Calculated properties

FeVMoO7 in P-1 by r²SCAN+U -> mean vibrational wavenumber of the Fe sublattice 237 cm^-1, mean vibrational wavenumber of the V sublattice 417 cm^-1, mean vibrational wavenumber of the Mo sublattice 292 cm^-1, mean vibrational wavenumber of the O sublattice 429 cm^-1
K2NiF4-type Sr2TiO4 by r2SCAN -> mean vibrational wavenumber of the Sr sublattice 138 cm^-1, mean vibrational wavenumber of the Ti sublattice 317 cm^-1, mean vibrational wavenumber of the O sublattice 376 cm^-1
Ba2CoRuO6 in C2/m by r²SCAN+U -> mean vibrational wavenumber of the Ba sublattice 100 cm^-1, mean vibrational wavenumber of the Co sublattice 278 cm^-1, mean vibrational wavenumber of the Ru sublattice 265 cm^-1, mean vibrational wavenumber of the O sublattice 405 cm^-1
Pd4S in P-421c by r2SCAN -> mean vibrational wavenumber of the Pd sublattice 123 cm^-1, mean vibrational wavenumber of the S sublattice 252 cm^-1
CuScF5 in C2/c by r2SCAN -> mean vibrational wavenumber of the Cu sublattice 217 cm^-1, mean vibrational wavenumber of the Sc sublattice 301 cm^-1, mean vibrational wavenumber of the F sublattice 293 cm^-1
YSc2N3 in Immm by r2SCAN -> mean vibrational wavenumber of the Y sublattice 209 cm^-1, mean vibrational wavenumber of the Sc sublattice 257 cm^-1, mean vibrational wavenumber of the N sublattice 441 cm^-1
Ag2MgSnTe4 in I-4 by r²SCAN+rVV10 -> mean vibrational wavenumber of the Ag sublattice 77 cm^-1, mean vibrational wavenumber of the Mg sublattice 229 cm^-1, mean vibrational wavenumber of the Sn sublattice 129 cm^-1, mean vibrational wavenumber of the Te sublattice 103 cm^-1
Bi2MgPtO6 in P21/c by r2SCAN -> mean vibrational wavenumber of the Bi sublattice 103 cm^-1, mean vibrational wavenumber of the Mg sublattice 304 cm^-1, mean vibrational wavenumber of the Pt sublattice 199 cm^-1, mean vibrational wavenumber of the O sublattice 410 cm^-1
LiAlP2S6 in C2/c by r²SCAN+rVV10 -> mean vibrational wavenumber of the Li sublattice 254 cm^-1, mean vibrational wavenumber of the Al sublattice 270 cm^-1, mean vibrational wavenumber of the P sublattice 418 cm^-1, mean vibrational wavenumber of the S sublattice 254 cm^-1
Ga4Sb3As in P-43m by r²SCAN+rVV10 -> mean vibrational wavenumber of the Ga sublattice 166 cm^-1, mean vibrational wavenumber of the Sb sublattice 133 cm^-1, mean vibrational wavenumber of the As sublattice 172 cm^-1
BiScO4 in Cmmm by r2SCAN -> mean vibrational wavenumber of the Bi sublattice 155 cm^-1, mean vibrational wavenumber of the Sc sublattice 267 cm^-1, mean vibrational wavenumber of the O sublattice 412 cm^-1
CaZn2As2 in P-3m1 by r2SCAN -> mean vibrational wavenumber of the Ca sublattice 165 cm^-1, mean vibrational wavenumber of the Zn sublattice 131 cm^-1, mean vibrational wavenumber of the As sublattice 161 cm^-1
NiMnTeS in R3m by r²SCAN+rVV10 -> mean vibrational wavenumber of the Ni sublattice 196 cm^-1, mean vibrational wavenumber of the Mn sublattice 157 cm^-1, mean vibrational wavenumber of the Te sublattice 114 cm^-1, mean vibrational wavenumber of the S sublattice 233 cm^-1
ZnGa2SiAs4 in I-42m by r2SCAN -> mean vibrational wavenumber of the Zn sublattice 152 cm^-1, mean vibrational wavenumber of the Ga sublattice 176 cm^-1, mean vibrational wavenumber of the Si sublattice 341 cm^-1, mean vibrational wavenumber of the As sublattice 186 cm^-1
Sr2CaWO6 in P21/c by r2SCAN -> mean vibrational wavenumber of the Sr sublattice 129 cm^-1, mean vibrational wavenumber of the Ca sublattice 261 cm^-1, mean vibrational wavenumber of the W sublattice 189 cm^-1, mean vibrational wavenumber of the O sublattice 408 cm^-1
scheelite-type SrMoO4 in I41/a by r2SCAN -> mean vibrational wavenumber of the Sr sublattice 135 cm^-1, mean vibrational wavenumber of the Mo sublattice 289 cm^-1, mean vibrational wavenumber of the O sublattice 433 cm^-1